Simulation summary

LaSc2MgPd4 (space group R-3m, No. 166); r²SCAN; states at the Fermi level per eV per atom of its element (La 5d) 1.07; states at the Fermi level per eV per atom of its element (La 4f) 0.075; states at the Fermi level per eV per atom of its element (Sc 3d) 1.06; states at the Fermi level per eV per atom of its element (Pd 4d) 0.11
skutterudite CePt4Ge12; r²SCAN; states at the Fermi level per eV per atom of its element (Ce 5d) 0.42; states at the Fermi level per eV per atom of its element (Ce 4f) 1.27; states at the Fermi level per eV per atom of its element (Pt 5d) 0.15; states at the Fermi level per eV per atom of its element (Ge 4s) 0.039; states at the Fermi level per eV per atom of its element (Ge 4p) 0.58
CaZn2AlSi (space group I-4m2, No. 119); r²SCAN; states at the Fermi level per eV per atom of its element (Ca 3d) 0.21; states at the Fermi level per eV per atom of its element (Zn 3d) 0.008; states at the Fermi level per eV per atom of its element (Al 3p) 0.21; states at the Fermi level per eV per atom of its element (Si 3p) 0.14
Zr4Rh (space group Cc, No. 9); r²SCAN; states at the Fermi level per eV per atom of its element (Zr 4d) 0.88; states at the Fermi level per eV per atom of its element (Rh 4d) 0.36